compound, symmetry, system, functional, remark, result
TaLiO₃, No. 161, "LiNbO₃-type phase, stretched in the [0001] direction under uniaxial stress conditions", r2SCAN, past the first instability in r2SCAN, stiffness of the softest long-wavelength acoustic mode at a tensile strain of 15% -15.3 GPa; stiffness of the softest long-wavelength acoustic mode at a tensile strain of 17.5% -37.9 GPa
Cu on N's site in free-standing monolayer h-BN, -, -, HSE06, not checked against measurements, formation energy when neutral (from fcc Cu and N2 gas) 8.78 eV
"one Fe atom on a perfect, vacancy-free 1H-WSe₂ ML sheet (freestanding)", -, -, r2SCAN+rVV10, this method missed its lab check; the saddle is unconfirmed, transition-state energy for penetration relative to the free atom -0.48 eV; energy of the penetration transition state referenced to bulk Fe 4.40 eV
"hydroxylated monoclinic HfO₂(1̄11) with 2.3 terminal OH, 2.3 bridging OH and 2.3 H₂O per nm², with CF₄ adsorbed", -, "intact molecule, surface coverage 0.76 nm^-2", r2SCAN+rVV10, -, "adsorbate charge state from Bader charge analysis (net charge, electron gain negative) -0.03 e; vacuum level shift upon adsorption -0.09 eV"
cubic Y2O3, Ia-3, "Ti on Y's site, charge +1, on the Y site with 6 O at 2.28 Å", r2SCAN, "such values missed their lab check, which had only other elements", Y 3d binding-energy shift from the defect-free crystal in the initial-state approximation (average of 6 atoms 3.5 Å from the defect center) 0.40 eV; Y 3d binding-energy shift from the defect-free crystal in the initial-state approximation (average of 3 atoms 4.0 Å from the defect center) 0.31 eV
"methyl-terminated amorphous SiO₂ with residual OH (2.8 Si-CH₃ and 1.4 OH per nm²), a model of SiOCH", -, "reaction [C2H3O2]* + Ru(PhEt)(Et-chd) → [C2H3O2]Ru(PhEt)* + Et-chd (Ru(PhEt)(Et-chd) = (1-ethyl-1,4-cyclohexadiene)(ethylbenzene)ruthenium) at a full inhibitor layer of acetic acid (bound by AcOH + OH* → C2H3O2* + H2O; 0.7 per nm²), simulation cell cross-section 1.45 nm²", r2SCAN+rVV10, not checked against measurements; one patch of a glass that a learned potential made; the slab may have a lower form, energy of the separated products relative to the separated reactants 2.64 eV
c-Si, -, "complex of substitutional Au and the F interstitial, charge -1, spin 1/2, about Cs symmetry, nucleus: F with 1 Si at 1.63 Å, part of the defect, 2.67 Å from the atom with the most spin", DD-PBE0 on HSE06 geometries, "sensitive to the k-mesh; rough, as it's sensitive to the k-mesh", a_iso(¹⁹F) 53.6 MHz; ¹⁹F dipolar hyperfine coupling T (A∥ = A_iso + 2T) 7.02 MHz
gas-phase dissociative ionization e⁻ + SiEt3 → SiEt2⁺ + C2H5 + 2 e⁻, -, -, CCSD(T)//ωB97X-D3(BJ), not checked against measurements, thermodynamic threshold (T = 0 K) 10.14 eV
the reaction Co(tmeda)Cl* + Al(CH3)2Cl2* → Co(tmeda)(CH3)Cl* + Al(CH3)Cl2* on Al/Co-terminated CoAl(110), -, tmeda: tetramethylethylenediamine, harmonic transition-state theory on RPBE//rev-vdW-DF2, "the barrier may be far too high, as the path may not begin at the reactant's lowest pose; only an estimate, as no saddle converged", "log10 kb (s⁻¹ per site, unit coverages) at 300 °C -5.0"
fluorine-on-oxygen substitutional defect in InGaZnO₄ (amorphous), -, "charge +1, as a fluoride ion, with F bonded to Ga at 2.11 Å, Zn at 2.19 Å, In at 2.22 Å, Zn at 2.36 Å", r2SCAN, a learned potential made the glass, highest harmonic frequency from a partial Hessian of the defect atoms only 351 cm⁻¹; Bader charge on that F atom -0.81 e
single manganese adatom on a suspended pristine graphene membrane, -, "adsorption configuration, supercell of 72 atoms excluding the adatom", r2SCAN+rVV10, -, "WF, atom side 3.60 eV"
SiCl4 adsorbed on bare C54-TiSi2(001), -, "coverage 0.64 per nm², intact", RPA@PBEsol//r2SCAN+rVV10, "not checked against measurements; the thin slab distorts; the surface is metastable, as it has a lower form; at best metastable, as a reacted form is lower in r2SCAN+rVV10", binding energy to the surface (negative if bound) -0.48 eV
TaCl4 adsorbed on N-terminated ε-TaN(10-11), -, -, detailed balance with unit sticking on RPBE//rev-vdW-DF2, the same calculation in rev-vdW-DF2 missed its lab check on binding energies, base-10 logarithm of the desorption rate constant in s⁻¹ at 200 °C -15.3; base-10 logarithm of the desorption rate constant in s⁻¹ at 300 °C -9.4; base-10 logarithm of the desorption rate constant in s⁻¹ at 400 °C -5.3
gaseous [Y(NMe2)3]2, -, -, PBE0-D3(BJ), -, shortest center-to-ligand Y-N distance 2.150 Å; longest yttrium-nitrogen distance from centre to ligand 2.379 Å; intrinsic atomic orbital partial charge on the central yttrium 1.21 e; net Bader charge on the Y center 2.08 e; central atom–central atom distance 3.494 Å
bare Mo(110), -, "ordered monolayer of the sulfonic acid C18H38O3S (R-SO3H → RSO3* + ½ H2, R = octadecyl), 3.58 molecules per nm², 1 per cell", rev-vdW-DF2, -, gauche defect count of the molecular tails 0 per cell; average number of molecule–surface bonds 3 per molecule; mean bonding distance between oxygen in the molecule and molybdenum in the surface 2.26 Å
product adduct in the gas-phase ligand-exchange reaction of InF₃ with Al(C₂H₅)₃ to give In(C₂H₅)F₂ and Al(C₂H₅)₂F, -, 2S+1 = 1, PW6B95-D3(BJ)//ωB97X-D3(BJ), not checked against measurements, H − H(separated reactants) at 298 K -370.1 kJ mol⁻¹
V₃CP, No. 63, "relaxed using the r2SCAN functional, a the shortest axis and b the longest", r2SCAN, -, areal ballistic conductance for transport normal to the (001) plane 0.758 ×10¹⁵ S/m²; areal ballistic conductance for transport normal to the (100) plane 0.677 ×10¹⁵ S/m²; areal ballistic conductance for transport normal to the (010) plane 0.453 ×10¹⁵ S/m²; areal ballistic conductance for transport normal to the (110) plane 0.657 ×10¹⁵ S/m²; areal ballistic conductance for transport normal to the (101) plane 0.714 ×10¹⁵ S/m²; areal ballistic conductance for transport normal to the (011) plane 0.674 ×10¹⁵ S/m²
bare (110) face of tungsten, -, "inhibitor layer of (3-aminopropyl)triethoxysilane (bound by APTES → SiC7H18NO2* + C2H5O*), simulation cell cross-section 1.48 nm²", rev-vdW-DF2//r2SCAN+rVV10, r2SCAN+rVV10 missed its lab check on layers' densities and losses, reaction energy per added molecule from 0 to 0.7 per nm² -3.84 eV; reaction energy per added molecule from 0.7 to 1.3 per nm² -2.46 eV; reaction energy per added molecule from 1.3 to 2 per nm² 1.74 eV
"hexafluorobutadiene adsorbed on hydroxylated monoclinic ZrO2(-111), with 4.5 bridging OH per nm²", -, "intact molecule, surface coverage 0.75 nm^-2", r2SCAN+rVV10, -, "adsorbate charge state from Bader charge analysis (net charge, electron gain negative) -0.23 e; vacuum level shift upon adsorption 0.45 eV"
diamond-cubic Ge, No. 227, "substitutional Cr, lowest formation energy configuration for each q", HSE06, a doubtful electronic state, "relaxation volume for q = -2, EF at the VBM 8.2 Å³; relaxation volume for q = -2, EF at the CBM -8.0 Å³; biaxial strain coefficient of the defect formation energy ((001) plane, tensile positive), lowest value over all orientations, charge state -2, Fermi energy at the valence-band edge -122 meV/%; max. slope of formation energy vs. (001) biaxial tensile strain across orientational variants of the defect, q = -2, EF = VBM -12 meV/%; minimum ∂E_form/∂ε over orientations, uniaxial tension along [110] with lateral relaxation, charge state -2, Fermi level at Ev -60 meV/%; formation energy change per unit tensile strain under [110] uniaxial stress, highest value over orientations, q = -2, EF at the valence band maximum -6 meV/%"
In(OH)₂ + F⁺ + 2e⁻ channel in the electron ionization of gas-phase InF(OH)₂, -, -, B2GP-PLYP-D3(BJ)//ωB97X-D3(BJ), not checked against measurements, thermodynamic threshold (T = 0 K) 21.91 eV
interstitial Cl in a stack of amorphous HfO₂ between TiN(001) electrodes with 5.2 extra O per nm², -, "at interface 1, 2.3 Å away from the last atomic plane of the electrode, 8.6×10¹³ cm⁻²", HSE06, one site in one model; the defect moves or rebonds away from this site; includes a wider rearrangement of the stack; not checked against measurements, "ΔEf at the gate-electrode Fermi level, Cl₂ molecules as reference 0.62 eV"
Ir, No. 225, "relaxed (111)[112̄] shear, constant hydrostatic P = 8 GPa, stress and strain measured from the pressurized state", RPBE, past the first instability in r2SCAN, true shear stress τ at γ = 12.2% 18.6 GPa; true shear stress τ at γ = 14% 19.3 GPa; true shear stress τ at γ = 15.2% 19.4 GPa; true shear stress τ at γ = 17.5% 18.9 GPa; true shear stress τ at γ = 21% 15.1 GPa
aqueous [Sn(C₃H₄N₂)(H₂O)₃]²⁺ ion, -, "distorted seesaw, singlet, ligand bound by 1 ring N, protonated at ring N; ligand, in any protonation state: imidazole", B3LYP-D4/C-PCM with no outer waters, -, largest harmonic wavenumber 3815 cm⁻¹